TiNb5C3N3 in Cm, No. 8 | LDA (remark: doubtful: it includes the strain energy of another functional's geometry) | formation energy -1.13 eV per atom
niobium diselenide in P63/mmc, No. 194 | PET-OMat-S (machine-learned potential) (remark: doubtful: it includes the strain energy of another functional's geometry) | formation energy -0.82 eV per atom